Computed values

| Formula | Space group | Case | Theory | Remark | Result |
|---|---|---|---|---|---|
| Zn2MnNbO6 | #1 | - | HSE | - | bulk elastic modulus 165 GPa |
| Hf3Ge2 | #127 | Ru incorporated on the Ge sublattice, 1 in every 12 substituted | optPBE-vdW | - | electronic DOS in a window of about ±0.4 eV centered on the Fermi energy 0.700 states/eV per atom |
| ordered Ga0.5Al0.5Cl2 | #14 | - | SCAN+rVV10 | - | computed max. energy gap near EF 4.742 eV; computed occupied-unoccupied gap 4.742 eV |
| Na4Lu4Se5S3 | #8 | - | WC | doubtful: it includes the strain energy of another functional's geometry | mixing energy relative to NaLuSe2 and NaLuS2 in the R-3m structure 9.143 meV/atom |
| VPdAu | #107 | (110) surface, thickness t = 7.8 Å | MACE-MPA-0 (machine-learned potential) | - | surface energy per unit area 1.48 J/m2 |
| AlB2-type YB2 | - | Ba incorporated on the Y sublattice, 1 in every 8 substituted | PET-OMAD-S (machine-learned potential) | - | substitutional energy 4.51 eV |
| Ba3Al4 | Immm | (100) surface, 11.4 Å film | HSE | - | vacuum work function 2.66 eV |
| CdZn2SeTe2 | #119 | (100) surface, thickness t = 6.4 Å | r2SCAN+D4 | - | E_vac − E_VBM 5.37 eV |
| BiF2Cl | #63 | (001) surface, thickness t = 10.8 Å | HSE | - | electron affinity (EA) 4.26 eV |
| Cu2CdSiS4 | #121 | - | LDA | - | Debye temperature (elastic) 342.6 K |
| Y8ON5 | #65 | - | optB88-vdW | doubtful: it includes the strain energy of another functional's geometry | mixing energy relative to Y4N3 and Y4O3 in the I4/mmm structure -10.61 meV/atom |
| Fe6GaSi | #123 | - | PET-OMat-S (machine-learned potential) | - | C44 132.8 GPa; Poisson's ratio νH in the Hill approximation 0.314 |